{"compound": "intermetallic LuPd₃", "space_group": "Pm3̄m, cubic", "method": "r2SCAN", "energy of formation [eV/atom]": -0.9}
{"compound": "PbTi2SnO6", "space_group": "P4/mmm", "method": "r2SCAN", "calculated band gap [eV]": 1.3}
{"compound": "LaTeI", "space_group": "Pmmn, orthorhombic", "method": "HSE06", "calculated band gap [eV]": 2.6}
{"compound": "calcium manganese germanide (CaMnGe)", "space_group": "P4/nmm, tetragonal", "method": "r2SCAN", "density [g/cm³]": 4.34, "energy above competing phases [meV/atom]": -93, "cohesive energy [eV/atom]": 3.68}
{"compound": "intermetallic Li₂Ni₇Ga₃", "space_group": "Fmmm, orthorhombic", "method": "isotropic Eliashberg theory in r2SCAN", "superconducting temperature by isotropic Eliashberg theory [K]": 0.0}
{"compound": "magnesium cadmium oxide (MgCd₄O₅)", "space_group": "P3m1, trigonal", "method": "HSE06", "lattice thermal conductivity along a at 300 K by the Boltzmann equation in HSE06 [W/(m K)]": 13.37, "lattice thermal conductivity along b at 300 K by the Boltzmann equation in HSE06 [W/(m K)]": 13.37, "lattice thermal conductivity along c at 300 K by the Boltzmann equation in HSE06 [W/(m K)]": 6.50, "free path beyond which half of the heat is carried at 300 K by the Boltzmann equation in HSE06 [nm]": 32.7, "mean lattice thermal conductivity with one isotope of each element at 300 K by the Boltzmann equation in HSE06 [W/(m K)]": 11.60, "share of the heat-carrying phonons' scattering that is by four-phonon collisions at 300 K by the Boltzmann equation in HSE06 [%]": 14.1}
{"compound": "P₂Se₃ (diphosphorus triselenide)", "space_group": "P2₁/c, monoclinic", "method": "HSE06+D3", "calculated band gap [eV]": 2.2}
{"compound": "stannite-type CZTS", "method": "r2SCAN", "density [g/cm³]": 4.60, "energy above competing phases [meV/atom]": 5, "cohesive energy [eV/atom]": 3.61, "experimental value": "density 4.54 g/cm³ (kesterite, powder, measured density, not X-ray, direct density measurement)"}
{"compound": "Ti3InN", "space_group": "Pm-3m", "system": "(310) surface", "method": "r2SCAN", "surface energy [J/m2]": 1.9}
{"compound": "calcium bismuth oxide (Ca₄Bi₂O₉)", "space_group": "P3̄c1, trigonal", "method": "r2SCANh", "remark": "without LO-TO splitting", "top optical phonon [cm-1]": 624}
{"compound": "Ag₂BeSiS₄", "space_group": "I4̄, tetragonal", "method": "TASK", "calculated excess of the least direct gap over the band gap in TASK [eV]": 0.15}
{"compound": "ilmenite-type magnesium metagermanate", "space_group": "R3̄, rhombohedral", "system": "(0001) facet", "method": "r2SCAN+rVV10", "ionization energy [eV]": 5.8}
{"compound": "LuAlO3", "space_group": "Pnma", "method": "an optimally tuned hybrid (PBE-based)", "tuned share of exact exchange at short range [%]": 31.5, "spread of the Wannier function that it's tuned on [Å²]": 1.06}
{"compound": "Ho₂CCl₂", "space_group": "R3̄m, rhombohedral", "system": "carriers: electrons, level: amset-hse06, length: 12, thickness: 3, oxide: 0.7, gates: 2, supply: 0.6, off: -8, mobility: 88.2, mass: 0.407, states mass: 2.26", "method": "a transistor's simulation (drift-diffusion, with an input set by hand)", "remark": "with a chosen input", "on-current of the n-type transistor [μA/μm]": 402, "subthreshold swing of the n-type transistor [mV per decade]": 80, "drain-induced barrier lowering of the n-type transistor [mV/V]": 119}
{"compound": "La₂OS₂", "space_group": "P2₁/c, monoclinic", "system": "(011) facet", "method": "r2SCAN", "surface energy [J/m2]": 0.7}
{"compound": "HfS2", "space_group": "P-3m1", "system": "carriers: holes", "method": "full matrix elements in PBEsol, on HSE06's bands", "hole mobility from full matrix elements [cm²/(V s)]": 29}